Simulation summary

isolated slab with 6 metal-atom layers built from bulk P42/nmc Hf$_{0.5}$Zr$_{0.5}$O$_2$ in the (110) orientation, indexed on a 3.6 × 3.6 × 5.2 Å cell, Hf and Zr in alternate planes, with 1 × (O replaced by 2 Cl) on each face per 26 Å² cell by r2SCAN+rVV10 (remark: not checked against measurements; the film left that phase as it relaxed, and what it became depends on the search; the k-mesh can miss a band edge) => ionisation energy (mean of both faces) 7.70 eV, electron affinity (mean of both faces) 4.38 eV, theoretical band gap (counting any surface states) 3.3 eV
gas-phase dissociative ionization e⁻ + InCl2(SMe) → InCl2⁺ + SMe + 2 e⁻ by B2GP-PLYP-D3(BJ)//ωB97X-D3(BJ) (remark: not checked against measurements) => thermochemical threshold energy at 0 K 10.91 eV
the aqueous equilibrium [Ti(OH)4(H2O)2] + C7H5NO4 ⇌ [TiO(C7H3NO4)(H2O)3] + 2 H2O, ligand, in any protonation state: dipicolinate by LC-ωPBE-D3(BJ)/SMD//B3LYP-D4 with no outer waters (remark: not checked against measurements, and ωB97M-V/SMD's mean absolute error on binding constants is 8.1 log units) => log10 of the equilibrium constant at 25 °C 17.5
pristine (010) facet of Pnma NiSi (smallest lattice constant b), Ni atom (in C3NiO3; bonded to 3 C, and to Si and 2 Ni of the surface) of reacted Ni(CO)4 (split into C3NiO3 (on Ni and Si) and CO (on Ni)), coverage 0.89 per nm² by PBEsol ΔSCF on r2SCAN+rVV10 geometries (remark: its lab check passed, but had no case like this; the thin slab distorts; the surface is metastable, as it has a lower form; other products may be lower; less sure for a transition metal in a compound) => core-level Ni 2p3/2 binding-energy shift (relative to the substrate's own line) 0.48 eV
interstitial O in amorphous InGaZnO4 (cooled at 270 K/ps), at a site where it rests at charge 0 as a peroxide ion, with O bonded to Ga at 2.10 Å, In at 2.19 Å, Ga at 2.28 Å, and O bonded to In at 2.22 Å, In at 2.24 Å by DD-PBE0 (remark: a learned potential made the glass; not checked against measurements, and a related check on crystals missed; one site in one model; includes a lasting rearrangement of the glass) => transition level below conduction band (0/-2) 1.57 eV, transition level above valence band (0/-2) 2.01 eV
aqueous [V(OH)2(H2O)4]⁺, octahedral, triplet by ωB97M-V/SMD//B3LYP-D4 with 12 explicit outer waters => mean total intrinsic atomic orbital charge on the outer waters 0.31 e
a-SiO$_2$ (4.1 OH/nm²), etch step (*O)2SiF2 + FNO(g) → (*O)SiF3 + *ONO (FNO breaking the Si-O back bond; once the site has reacted with 1 HF), at the Si that starts bonded to F at 1.57, F at 1.58, O at 1.60 and O at 1.61 Å, whose 1.61 Å bond breaks, 1.45 nm² cell by transition-state theory on RPBE//r2SCAN+rVV10 (remark: r2SCAN+rVV10 missed its lab check on barriers; a lower path may exist; one patch of a glass that a learned potential made; one site of one small amorphous model; the surface is metastable, as it has a lower form) => log10 of the rate of crossing the barrier in s⁻¹ (from the gas at 1 Torr, per free site, 25 °C) -10.9, log10 of the rate of crossing the barrier in s⁻¹ (from the gas at 1 Torr, per free site, 250 °C) -5.7, log10 of the rate of crossing the barrier in s⁻¹ (from the gas at 1 Torr, per free site, 600 °C) -2.7, log10 of the rate constant of crossing the barrier in s⁻¹ (from the adsorbed state, 25 °C) -2.1
amorphous In-Ga oxide (In:Ga = 1:1), Ga atom (bonded to 4 O at 1.80 to 1.91 Å) (the lower in coupling of 2 such), defect-free, quenched sample 1 by LAK on r2SCAN geometries (remark: such values missed their lab check; a learned potential made the glass) => quadrupole coupling C_Q of ⁷¹Ga -19.3 MHz
gas-phase reaction Al(dmap)(CH3)2 → Al(dmap) + C2H6, dmap: 1-dimethylamino-2-propoxide by CCSD(T)//PBE0-D3(BJ) (remark: not checked against measurements) => reaction enthalpy at 298 K 168.2 kJ/mol
gaseous RuMeCl3⁺, doublet, cation of: trichloro(methyl)ruthenium by ωB97X-D3(BJ) => Hirshfeld charge on the Ru atom 0.66 e, Hirshfeld charge on the methyl ligand 0.15 e, least positive Hirshfeld charge on one Cl atom 0.05 e, most positive Hirshfeld charge on one Cl atom 0.08 e, Hirshfeld spin population on the Ru atom 0.70, Hirshfeld spin population on the methyl ligand 0.01
4H-CSi (P6$_3$mc), interstitial Ag atom, net spin 0 μB at charge +1 and 1 μB at charge 0 by r²SCAN (remark: one charge is never the lowest (negative U); one vibration describes it poorly; such barriers missed their lab check, and real ones can be far lower) => classical capture barrier from the configuration-coordinate curves (hole capture at charge 0) 2.18 eV
atomic iodine overlayer on the rhodium (111) surface, 1.01 nm² cell by r2SCAN+rVV10//rev-vdW-DF2 (remark: the slab's lower magnetic state isn't used) => mean formation energy per adsorbate (7.0 per nm², against I2(g)) -2.10 eV, mean formation energy per adsorbate (7.9 per nm², against I2(g)) -1.84 eV, mean formation energy per adsorbate (8.9 per nm², against I2(g)) -1.55 eV